Simulation summary

Compound  System  Functional  Remark  Shortest bond length Mo-Mo [Å]  Longest bond length Mo-Mo [Å]  Bond length Mo-Cl (to the adsorbate) [Å]
Mo(110) (clean surface)  surface Mo atom (bonded to 10 Mo, and to Cl of the adsorbate; level with the adsorbate-free surface's top heavy atom; one of 4 alike) beside reacted BCl3 (split into BCl (on Mo) and 2 × Cl (on Mo)), coverage = 0.89/nm2  r2SCAN+rVV10  other products may be lower  2.60  3.16  2.53